First-principles data

At the rev-vdW-DF2//r²SCAN+rVV10 level, the etch step (*Si)2SiBr2 + Br2(g) → (*Si)SiBr3 + *SiBr (Br2 breaking the Si-Si back bond; once the site has reacted with 1 Br2) on (2×1) Si(100) with Br on every dimer atom, one each (surface unit cell of 1.18 nm²) (remark: not checked against measurements; a ligand bridges two atoms, which the equation doesn't show; includes the strain of a crowded layer; one ligand starts as a bridge to another atom; other bonds change too) shows a reaction energy ΔEr from the isolated reactants to the product of -1.02 eV.

At the PBEsol on r²SCAN geometries level, Be on Ni's site in NiAl (Pm-3m) (remark: not checked against measurements) shows a heat of solution of beryllium (references: bulk Be and bulk Ni) of 1.39 eV.